Calculated properties

Within r2SCAN+rVV10, monoclinic BaTeF (C2/m, no. 12) is found to have a heat of formation of -2.80 eV per atom.

tetragonal Mg₃₀FeVO₃₂ (P4/mmm, no. 123) was studied in r2SCAN+U, where its magnetization equals 0.14 T.

trigonal AgMgCrCl₆ (P3̄1c, no. 163) was studied in r2SCAN+U, where its ΔE_hull equals 9 meV/atom and its ρ_calc equals 3.28 g/cm³.

Within DFT (r2SCAN), Ba2Pd6GaAs (R-3m) is found to have a per-atom electron population of the occupied Ba(5p) states of 6.0, a mean energy of the filled barium 5p states measured from the Fermi level of -13.52 eV, a per-atom electron population of the occupied Pd(4d) states of 9.5, a mean energy of the filled palladium 4d states measured from the Fermi level of -2.53 eV, a per-atom electron population of the occupied Ga(4s) states of 1.2 and a mean energy of the filled gallium 4s states measured from the Fermi level of -6.81 eV.

rhombohedral La₃O₃Cl (R3̄, no. 148) was studied in hybrid DFT (HSE06), where its calculated minimum vertical gap between the valence and conduction bands equals 1.17 eV.

Within DFT (r2SCAN), HfCoIrGa (F-43m) is found to have a Re(ε) at 633 nm of 11 and an ε″(633 nm) of 12.

Within DFT (r2SCAN), hexagonal TiAgSn (P6₃/mmc, no. 194) is found to have a principal component of the electric field gradient at the titanium site of -5.39 ×10²¹ V/m², a η_Q(Ti) of 0.15, a magnitude of the Ti quadrupole coupling constant of 32.2 MHz, a highest-frequency Ti NQR line of 6.88 MHz, a principal component of the electric field gradient at the silver site of 1.88 ×10²¹ V/m² and a η_Q(Ag) of 0.24.

Ba6PdSe5 (C2/m) was studied in r2SCAN+rVV10, where its electron band mass equals 1.60 m_0.

orthorhombic Hf₂RhPt (Pmc2₁, no. 26) was studied in DFT (r2SCAN), where its heat of formation equals -1.05 eV per atom.

monoclinic KCN (Cc, no. 9) was studied in hybrid DFT (HSE06), where its calculated E_gap equals 6.80 eV.

Within DFT (r2SCAN), Sc5Ni4Ag (P4/mmm) is found to have a Re(ε) at 633 nm of -0.91 and an ε″(633 nm) of 7.0.

Within DFT (r2SCAN), monoclinic Ca₃Mg₇Rh₄ (C2/m, no. 12) is found to have a stiffness coefficient c44 of 36.2 GPa, a stiffness coefficient c55 of 20.9 GPa, a stiffness coefficient c66 of 34.5 GPa, a stiffness coefficient c15 of -6.3 GPa, a stiffness coefficient c25 of 4.9 GPa and a stiffness coefficient c35 of -1.6 GPa.

Within DFT (r2SCAN), rhombohedral KBe₂(BO₃)F₂ (R32, no. 155) is found to have an average Bader charge of K of 0.91 e, an average Bader charge of Be of 1.77 e, an average Bader charge of B of 2.43 e, an average Bader charge of O of -1.69 e and an average Bader charge of F of -0.90 e.

Within r2SCAN+rVV10, tetragonal Y₄MgTe₅ (I4/m, no. 87) is found to have a reflectance at 450 nm of 17 %, a reflectance at 550 nm of 13 %, a reflectance at 633 nm of 35 % and a reflectance at 650 nm of 40 %.

Within DFT (r2SCAN), dhcp Y (P6₃/mmc, no. 194) is found to have a volume dependence of the magnetic moment, ∂ln m/∂ln V of 0.75 and a B of 39.0 GPa. Experimentally, Y (hcp, P63/mmc) has a bulk modulus of 41 GPa.

Within DFT (r2SCAN), α-Tl is found to have a Re(ε) at 633 nm of -24 and an ε″(633 nm) of 22.